- Ga2CuFe [P4/mmm, No. 123], +2.4% uniaxial strain along [001], other dimensions held: PBEsol+DMFT largest persistent d-electron local moment in the paramagnet 1.201 Bohr magnetons, instantaneous d-shell moment (maximum over sites) 1.978 Bohr magnetons, quasiparticle mass enhancement 3.096
- CuZnGa2 [Cmcm]: DFT-HSE06 mean density of states in a window of roughly ±0.2 eV centred on EF 0.250 states/eV per atom
- NbW5Ta6 [Immm, No. 71], -0.5% biaxial strain in the (001) plane: DFT-PBEsol volume 16.6 Å³ per atom
- ScAuIn5 [P4/mmm], -1% uniaxial strain along [001]: r²SCAN+D3(BJ)-ATM mean density of states in a window of roughly ±0.2 eV centred on EF 0.397 states/eV per atom, strain energy Es 0.338 meV atom⁻¹, σ_uniaxial (tensile > 0) -0.656 GPa
- Ni6HfGe6 [P6/mmm, No. 191], +0.75% biaxial strain in the (0001) plane: DFT-PBEsol mean density of states in a window of roughly ±0.4 eV centred on EF 0.579 states/eV per atom, strain energy Es 1.349 meV atom⁻¹, mean in-plane normal stress in the tension-positive convention 2.307 GPa
- CaPbSn2Te4 [P2/m]: DFT-PBEsol computed band gap Eg 0.44 eV
- Pt2Pu [Fd-3m, No. 227]: DFT-PBEsol magnetization M 1.71 μB/atom
- HfBi2SnO6 [R3, No. 146]: DFT-HSE06 volume 15.2 Å³ per atom
- Ti2ZrBaO7 [C2, No. 5]: DFT-HSE06 (remark: doubtful) hole conductivity effective mass (directional harmonic mean) 3.178 mₑ
- CH4As2O [P-421m, No. 113], at 3 GPa: vdW-DF3-opt1 computed band gap Eg 0.98 eV
- OsPbF6 [R-3, No. 148]: r²SCAN-L (remark: doubtful: it includes the strain energy of another functional's geometry) ΔEf -2.04 eV atom⁻¹
- V3Ru2 [C2/m]: DFT-PBEsol bulk elastic modulus 263 GPa
- C10H6As4S4 [Fmmm]: r²SCAN+D3(BJ)-ATM volume 16.7 Å³ per atom
- TiWCa2O6 [C2/m, No. 12]: PET-OMat-S (machine-learned potential) volume 12.1 Å³ per atom
- In6S2Se2Te5 [C2/m, No. 12], on the lattice of Sb6S2Se2Te5: TM mean density of states in a window of roughly ±0.4 eV centred on EF 0.259 states/eV per atom
- Pt3V2 [Cmcm, No. 63]: DFT-r2SCAN mean density of states in a window of roughly ±0.2 eV centred on EF 0.979 states/eV per atom, Hill shear modulus 96.67 GPa, VRH-averaged elastic modulus E 257.5 GPa, isotropic Poisson ratio (VRH) 0.332, longitudinal sound velocity vl (polycrystalline) 4.907 km/s, isotropic aggregate VS 2.462 km/s